Computed values

| Crystal | Symmetry | Method | Result |
|---|---|---|---|
| MgTeO3 | Pnma | hybrid DFT (HSE06) | electronic permittivity 4.15; refractive index 2.04; birefringence 0.182; reflectance below the gap 0.116; electronic polarisability 7.41 Å³ per formula unit |
| Mg2ZnSeS2 | Cmc21 | DFT (r2SCAN) | largest longitudinal e 0.37 C/m²; largest longitudinal d 6.1 pC/N; largest shear d 9.1 pC/N; size of hydrostatic d 0.0 pC/N; largest longitudinal g 86.4 mV m/N; largest thickness coupling k2 1.9 % |